r2SCAN meta-GGA run on non-crystalline InGaZnO4 formed by cooling at 3 kelvin per picosecond, In atom (bonded to 5 O; 3.88 Å from the defect) at an O vacancy holding one H (charge +1; as H on metal; the missing O was bonded to 1 In, 1 Ga and 2 Zn; nearest metals Zn at 1.7 Å, Zn at 1.8 Å, Ga at 2.1 Å, In at 3.0 Å and Zn at 3.2 Å) (remark: not checked against measurements; a learned potential made the glass; includes a lasting rearrangement of the glass; without the cell's charged background, about 0.2 eV higher per unit of positive charge; with the core hole its sign may differ) finished: In 1s XPS binding energy shift (initial-state approximation) referenced to the mean of all In sites in the defect-free film = -0.18 eV, initial-state In 1s core-level binding energy shift relative to the same atom in the defect-free structure = -0.12 eV
r2SCAN meta-GGA run on amorphous In-Ga-Zn-O (In:Ga:Zn = 3:1:1), In atom (bonded to 5 O; 3.99 Å from the defect) at interstitial H (charge +1; as a hydroxyl; nearest metals Ga at 2.5 Å, Zn at 2.6 Å, In at 2.7 Å, In at 2.9 Å and In at 3.1 Å) (remark: not checked against measurements; a learned potential made the glass; without the cell's charged background, about 0.2 eV higher per unit of positive charge; with the core hole its sign may differ) finished: In 1s XPS binding energy shift (initial-state approximation) referenced to the mean of all In sites in the defect-free film = -0.11 eV, initial-state In 1s core-level binding energy shift relative to the same atom in the defect-free structure = 0.01 eV
r2SCAN meta-GGA run on amorphous In-Ga-Zn-O (In:Ga:Zn = 10:1:1), In atom (with a share of the trapped electrons; neighbours O at 2.10, 2.15 and 2.15 Å; nearest metal In at 2.74 Å; 2.76 Å from the defect) at interstitial H (charge -1; as a hydroxyl; nearest metals In at 2.6 Å, Zn at 2.6 Å, In at 2.7 Å, In at 2.8 Å and Zn at 2.9 Å) (remark: not checked against measurements; a learned potential made the glass; it may ionize in a larger cell; metals trap two of the electrons, and in HSE06 such forms are almost never as stable as charge +1; without the cell's charged background, about 0.2 eV higher per unit of positive charge; with the core hole its sign may differ) finished: In 1s XPS binding energy shift (initial-state approximation) referenced to the mean of all In sites in the defect-free film = 0.23 eV, initial-state In 1s core-level binding energy shift relative to the same atom in the defect-free structure = 0.09 eV